1. fcc Cu Σ3(112)[1-10] symmetric tilt GB with S solute, boundary loaded with 1.6 solute atoms per nm²: RPBE (remark: the same calculation in r2SCAN missed its lab check) segregation energy from its most stable site in bulk Cu (negative if bound) (most stable site) -0.40 eV